Computed values

a-InGaZnO4, O vacancy (charge +1; the missing O was bonded to 3 In and 1 Ga; nearest metals In at 2.1 Å, In at 2.2 Å, In at 2.3 Å, Ga at 2.3 Å and Ga at 3.3 Å) by LAK on r2SCAN geometries (remark: not checked against measurements; a learned potential made the glass; it may ionize in a larger cell; this form is never the stable one in HSE06) → In, Ga and H hyperfine-induced ESR width (SD of the full spectrum about its centre) 196.2 mT, rms width of the whole ESR spectrum from In, Ga and H hyperfine coupling with the dominant nucleus omitted 85.9 mT, spin participation ratio (as a fraction of a cell of about 170 atoms) 0.082
amorphous Ga-Zn oxide (Ga:Zn = 1:1), O vacancy (charge +1; the missing O was bonded to 3 Ga; nearest metals Ga at 1.8 Å, Ga at 2.0 Å, Ga at 2.1 Å, Zn at 3.3 Å and Zn at 3.6 Å) by HSE06 on r2SCAN geometries (remark: not checked against measurements; a learned potential made the glass; this form is never the stable one in HSE06) → In, Ga and H hyperfine-induced ESR width (SD of the full spectrum about its centre) 84.8 mT, rms width of the whole ESR spectrum from In, Ga and H hyperfine coupling with the dominant nucleus omitted 9.4 mT, spin participation ratio (as a fraction of a cell of about 160 atoms) 0.035
amorphous Ga-Zn oxide (Ga:Zn = 1:2), O vacancy (charge +1; the missing O was bonded to 1 Ga and 2 Zn; nearest metals Ga at 1.8 Å, Zn at 2.1 Å, Zn at 2.3 Å, Zn at 3.2 Å and Ga at 3.4 Å) by LAK on r2SCAN geometries (remark: not checked against measurements; a learned potential made the glass; it may ionize in a larger cell; this form is never the stable one in HSE06) → In, Ga and H hyperfine-induced ESR width (SD of the full spectrum about its centre) 62.5 mT, rms width of the whole ESR spectrum from In, Ga and H hyperfine coupling with the dominant nucleus omitted 4.3 mT, spin participation ratio (as a fraction of a cell of about 160 atoms) 0.065
amorphous In-Ga-Zn oxide (In:Ga:Zn = 1:1:2), O vacancy (charge +1; the missing O was bonded to 2 In and 2 Zn; nearest metals Zn at 1.7 Å, In at 2.3 Å, In at 2.8 Å, Zn at 3.1 Å and Ga at 3.1 Å) by LAK on r2SCAN geometries (remark: not checked against measurements; a learned potential made the glass; it may ionize in a larger cell; this form is never the stable one in HSE06) → In, Ga and H hyperfine-induced ESR width (SD of the full spectrum about its centre) 253.1 mT, rms width of the whole ESR spectrum from In, Ga and H hyperfine coupling with the dominant nucleus omitted 18.8 mT, spin participation ratio (as a fraction of a cell of about 160 atoms) 0.067
amorphous multicomponent oxide with In, Ga and Zn cations in a mole ratio of 2:3:1, O vacancy (charge +1; the missing O was bonded to 2 In and 1 Ga; nearest metals Ga at 1.8 Å, In at 2.5 Å, In at 2.5 Å, Zn at 2.9 Å and Ga at 3.0 Å) by HSE06 on r2SCAN geometries (remark: not checked against measurements; a learned potential made the glass; it may ionize in a larger cell; this form is never the stable one in HSE06) → In, Ga and H hyperfine-induced ESR width (SD of the full spectrum about its centre) 120.9 mT, rms width of the whole ESR spectrum from In, Ga and H hyperfine coupling with the dominant nucleus omitted 56.9 mT, spin participation ratio (as a fraction of a cell of about 170 atoms) 0.030
amorphous multicomponent oxide with In, Ga and Zn cations in a mole ratio of 1:3:6, O vacancy (charge +1; the missing O was bonded to 2 Ga and 2 Zn; nearest metals Ga at 1.8 Å, Zn at 2.2 Å, Zn at 2.4 Å, Ga at 3.0 Å and Zn at 3.1 Å) by DFT-r2SCAN (remark: not checked against measurements; a learned potential made the glass; it may ionize in a larger cell; this form is never the stable one in HSE06) → In, Ga and H hyperfine-induced ESR width (SD of the full spectrum about its centre) 71.5 mT, rms width of the whole ESR spectrum from In, Ga and H hyperfine coupling with the dominant nucleus omitted 18.3 mT, spin participation ratio (as a fraction of a cell of about 150 atoms) 0.045
amorphous InZnO_x (In/Zn = 1/3), O vacancy holding two H (charge +1; with a neutral H atom or a hole on O) by HSE06 on r2SCAN geometries (remark: not checked against measurements; a learned potential made the glass; such forms are almost never the stable ones; some sites aren't minima in HSE06; some sites ionize in HSE06) → average overall EPR linewidth (standard deviation) from In, Ga and H hyperfine interactions for 4 sites 14.2 mT, rms width of the whole ESR spectrum from In, Ga and H hyperfine splittings (smallest of 4 sites) 9.9 mT, square root of the second central moment of the full In, Ga and H EPR hyperfine pattern, maximum over 4 sites 19.7 mT, 1σ spread of ΔB_rms for the full ESR pattern from In, Ga and H hyperfine splittings (4 sites) 4.1 mT
amorphous In-Ga-Zn oxide (In:Ga:Zn = 4:1:1), O vacancy (charge +1; the missing O was bonded to 4 In; nearest metals In at 2.2 Å, In at 2.2 Å, In at 2.3 Å, In at 2.7 Å and In at 3.8 Å) by HSE06 on r2SCAN geometries (remark: not checked against measurements; a learned potential made the glass; it may ionize in a larger cell; this form is never the stable one in HSE06) → In, Ga and H hyperfine-induced ESR width (SD of the full spectrum about its centre) 202.8 mT, rms width of the whole ESR spectrum from In, Ga and H hyperfine coupling with the dominant nucleus omitted 101.5 mT, spin participation ratio (as a fraction of a cell of about 170 atoms) 0.092
amorphous GaZnO_x (Ga/Zn = 5/1), O vacancy holding one H (charge 0; as H on metal; the missing O was bonded to 3 Ga; nearest metals Ga at 1.3 Å, Ga at 1.7 Å, Ga at 2.8 Å, Ga at 3.3 Å and Ga at 3.5 Å) by LAK on r2SCAN geometries (remark: not checked against measurements; a learned potential made the glass; this form is never the stable one in HSE06) → In, Ga and H hyperfine-induced ESR width (SD of the full spectrum about its centre) 81.5 mT, rms width of the whole ESR spectrum from In, Ga and H hyperfine coupling with the dominant nucleus omitted 39.2 mT, spin participation ratio (as a fraction of a cell of about 170 atoms) 0.050
amorphous multicomponent oxide with In, Ga and Zn cations in a mole ratio of 3:1:2, O vacancy (charge +1; the missing O was bonded to 2 In and 1 Ga; nearest metals In at 1.9 Å, In at 2.1 Å, Ga at 2.3 Å, In at 3.3 Å and In at 3.7 Å) by HSE06 on r2SCAN geometries (remark: not checked against measurements; a learned potential made the glass; it may ionize in a larger cell; this form is never the stable one in HSE06) → In, Ga and H hyperfine-induced ESR width (SD of the full spectrum about its centre) 211.1 mT, rms width of the whole ESR spectrum from In, Ga and H hyperfine coupling with the dominant nucleus omitted 108.7 mT, spin participation ratio (as a fraction of a cell of about 170 atoms) 0.054
amorphous InZnO_x (In/Zn = 5/1), O vacancy (charge +1; the missing O was bonded to 4 In; nearest metals In at 1.9 Å, In at 2.1 Å, In at 2.4 Å, In at 2.9 Å and In at 3.7 Å) by HSE06 on r2SCAN geometries (remark: not checked against measurements; a learned potential made the glass; it may ionize in a larger cell; this form is never the stable one in HSE06) → In, Ga and H hyperfine-induced ESR width (SD of the full spectrum about its centre) 345.2 mT, rms width of the whole ESR spectrum from In, Ga and H hyperfine coupling with the dominant nucleus omitted 58.4 mT, spin participation ratio (as a fraction of a cell of about 170 atoms) 0.046
amorphous In-Zn oxide (In:Zn = 1:2), interstitial H (charge 0; as H on metal; nearest metals Zn at 1.7 Å, Zn at 1.8 Å, Zn at 2.9 Å, In at 3.1 Å and Zn at 3.2 Å) by HSE06 on r2SCAN geometries (remark: not checked against measurements; a learned potential made the glass; this form is never the stable one in HSE06) → In, Ga and H hyperfine-induced ESR width (SD of the full spectrum about its centre) 15.2 mT, rms width of the whole ESR spectrum from In, Ga and H hyperfine coupling with the dominant nucleus omitted 9.5 mT, spin participation ratio (as a fraction of a cell of about 160 atoms) 0.047
amorphous multicomponent oxide with In, Ga and Zn cations in a mole ratio of 4:2:3, O vacancy (charge +1) by DFT-r2SCAN (remark: not checked against measurements; a learned potential made the glass; such forms are almost never the stable ones; most sites may ionize in a larger cell) → average overall EPR linewidth (standard deviation) from In, Ga and H hyperfine interactions for 18 sites 206.1 mT, rms width of the whole ESR spectrum from In, Ga and H hyperfine splittings (smallest of 18 sites) 51.8 mT, square root of the second central moment of the full In, Ga and H EPR hyperfine pattern, maximum over 18 sites 567.7 mT, 1σ spread of ΔB_rms for the full ESR pattern from In, Ga and H hyperfine splittings (18 sites) 136.3 mT
amorphous multicomponent oxide with In, Ga and Zn cations in a mole ratio of 2:1:3, interstitial H (charge 0; as H on metal; nearest metals Zn at 1.8 Å, Zn at 1.9 Å, Zn at 2.6 Å, Ga at 2.6 Å and Zn at 3.0 Å) by HSE06 on r2SCAN geometries (remark: not checked against measurements; a learned potential made the glass; the structure isn't a minimum in HSE06; this form is never the stable one in HSE06) → In, Ga and H hyperfine-induced ESR width (SD of the full spectrum about its centre) 18.1 mT, rms width of the whole ESR spectrum from In, Ga and H hyperfine coupling with the dominant nucleus omitted 3.1 mT, spin participation ratio (as a fraction of a cell of about 160 atoms) 0.036
amorphous In-Ga-Zn oxide (In:Ga:Zn = 2:1:1), O vacancy holding two H (charge +1; as two H on metals; the missing O was bonded to 1 In, 1 Ga and 2 Zn; nearest metals In at 1.8 Å, Zn at 2.2 Å, Zn at 2.2 Å, Ga at 2.3 Å and Zn at 3.5 Å) by LAK on r2SCAN geometries (remark: not checked against measurements; a learned potential made the glass; the structure isn't a minimum in HSE06; this form is never the stable one in HSE06) → In, Ga and H hyperfine-induced ESR width (SD of the full spectrum about its centre) 38.0 mT, rms width of the whole ESR spectrum from In, Ga and H hyperfine coupling with the dominant nucleus omitted 12.7 mT, spin participation ratio (as a fraction of a cell of about 170 atoms) 0.066
amorphous InGaO_x (In/Ga = 1/1), O vacancy (charge +1; the missing O was bonded to 3 Ga; nearest metals Ga at 1.8 Å, Ga at 2.0 Å, Ga at 2.5 Å, In at 3.4 Å and Ga at 3.9 Å) by LAK on r2SCAN geometries (remark: not checked against measurements; a learned potential made the glass; it may ionize in a larger cell; this form is never the stable one in HSE06) → In, Ga and H hyperfine-induced ESR width (SD of the full spectrum about its centre) 130.9 mT, rms width of the whole ESR spectrum from In, Ga and H hyperfine coupling with the dominant nucleus omitted 31.8 mT, spin participation ratio (as a fraction of a cell of about 180 atoms) 0.029
amorphous Ga-Zn oxide (Ga:Zn = 1:5), O vacancy (charge +1; the missing O was bonded to 2 Ga and 1 Zn; nearest metals Ga at 1.6 Å, Zn at 2.0 Å, Ga at 2.9 Å, Zn at 3.0 Å and Ga at 3.4 Å) by DFT-r2SCAN (remark: not checked against measurements; a learned potential made the glass; this form is never the stable one in HSE06) → In, Ga and H hyperfine-induced ESR width (SD of the full spectrum about its centre) 77.0 mT, rms width of the whole ESR spectrum from In, Ga and H hyperfine coupling with the dominant nucleus omitted 0.5 mT, spin participation ratio (as a fraction of a cell of about 150 atoms) 0.044
amorphous multicomponent oxide with In, Ga and Zn cations in a mole ratio of 3:2:1, interstitial H (charge 0; as H on metal; nearest metals Zn at 1.7 Å, Zn at 2.3 Å, Ga at 2.9 Å, Ga at 3.2 Å and Ga at 3.3 Å) by DFT-r2SCAN (remark: not checked against measurements; a learned potential made the glass; the structure isn't a minimum in HSE06; this form is never the stable one in HSE06) → In, Ga and H hyperfine-induced ESR width (SD of the full spectrum about its centre) 15.1 mT, rms width of the whole ESR spectrum from In, Ga and H hyperfine coupling with the dominant nucleus omitted 4.4 mT, spin participation ratio (as a fraction of a cell of about 170 atoms) 0.037
amorphous multicomponent oxide with In, Ga and Zn cations in a mole ratio of 1:3:2, interstitial H (charge 0; as H on metal; nearest metals Zn at 1.8 Å, Ga at 1.9 Å, Ga at 2.8 Å, Ga at 2.8 Å and Zn at 3.1 Å) by HSE06 on r2SCAN geometries (remark: not checked against measurements; a learned potential made the glass; this form is never the stable one in HSE06) → In, Ga and H hyperfine-induced ESR width (SD of the full spectrum about its centre) 18.1 mT, rms width of the whole ESR spectrum from In, Ga and H hyperfine coupling with the dominant nucleus omitted 10.0 mT, spin participation ratio (as a fraction of a cell of about 170 atoms) 0.031
amorphous In-Ga-Zn oxide (In:Ga:Zn = 1:1:4), O vacancy (charge +1; the missing O was bonded to 4 Zn; nearest metals Zn at 1.8 Å, Zn at 1.9 Å, Zn at 2.0 Å, Zn at 3.0 Å and Zn at 3.3 Å) by HSE06 on r2SCAN geometries (remark: not checked against measurements; a learned potential made the glass; it may ionize in a larger cell; this form is never the stable one in HSE06) → In, Ga and H hyperfine-induced ESR width (SD of the full spectrum about its centre) 30.0 mT, rms width of the whole ESR spectrum from In, Ga and H hyperfine coupling with the dominant nucleus omitted 24.5 mT, spin participation ratio (as a fraction of a cell of about 160 atoms) 0.065
amorphous multicomponent oxide with In, Ga and Zn cations in a mole ratio of 10:1:1, O vacancy (charge +1; the missing O was bonded to 4 In; nearest metals In at 2.2 Å, In at 2.3 Å, In at 2.4 Å and In at 2.7 Å) by LAK on r2SCAN geometries (remark: not checked against measurements; a learned potential made the glass; it may ionize in a larger cell; this form is never the stable one in HSE06) → In, Ga and H hyperfine-induced ESR width (SD of the full spectrum about its centre) 235.1 mT, rms width of the whole ESR spectrum from In, Ga and H hyperfine coupling with the dominant nucleus omitted 68.8 mT, spin participation ratio (as a fraction of a cell of about 180 atoms) 0.092
amorphous multicomponent oxide with In, Ga and Zn cations in a mole ratio of 3:1:1, O vacancy (charge +1; the missing O was bonded to 2 In, 1 Ga and 1 Zn; nearest metals Ga at 1.6 Å, In at 2.2 Å, In at 2.3 Å, Zn at 2.6 Å and Ga at 3.2 Å) by HSE06 on r2SCAN geometries (remark: not checked against measurements; a learned potential made the glass; the structure isn't a minimum in HSE06; it may ionize in a larger cell; this form is never the stable one in HSE06) → In, Ga and H hyperfine-induced ESR width (SD of the full spectrum about its centre) 95.1 mT, rms width of the whole ESR spectrum from In, Ga and H hyperfine coupling with the dominant nucleus omitted 34.1 mT, spin participation ratio (as a fraction of a cell of about 170 atoms) 0.037
amorphous In-Ga-Zn oxide (In:Ga:Zn = 1:2:1), O vacancy (charge +1; the missing O was bonded to 2 In and 1 Ga; nearest metals Ga at 1.9 Å, In at 2.2 Å, In at 2.3 Å, Zn at 2.9 Å and In at 3.7 Å) by HSE06 on r2SCAN geometries (remark: not checked against measurements; a learned potential made the glass; this form is never the stable one in HSE06) → In, Ga and H hyperfine-induced ESR width (SD of the full spectrum about its centre) 86.0 mT, rms width of the whole ESR spectrum from In, Ga and H hyperfine coupling with the dominant nucleus omitted 56.5 mT, spin participation ratio (as a fraction of a cell of about 170 atoms) 0.044
amorphous InGaO_x (In/Ga = 3/1), O vacancy (charge +1; the missing O was bonded to 4 In; nearest metals In at 2.0 Å, In at 2.2 Å, In at 2.3 Å, In at 3.0 Å and Ga at 3.2 Å) by HSE06 on r2SCAN geometries (remark: not checked against measurements; a learned potential made the glass; it may ionize in a larger cell; this form is never the stable one in HSE06) → In, Ga and H hyperfine-induced ESR width (SD of the full spectrum about its centre) 610.6 mT, rms width of the whole ESR spectrum from In, Ga and H hyperfine coupling with the dominant nucleus omitted 55.0 mT, spin participation ratio (as a fraction of a cell of about 180 atoms) 0.032